DFT results

- VCrPt6 (space group P-6m2): r²SCAN + spin-orbit coupling magnetocrystalline anisotropy coefficient 1.92 MJ/m³, MAE 0.71 meV per magnetic atom, magnetic polarization J (spin only) 0.11 T
- monoclinic Rb₂VI₄Br₂ (space group C2/m): r²SCAN+U+rVV10 magnetisation μ_0M 0.036 T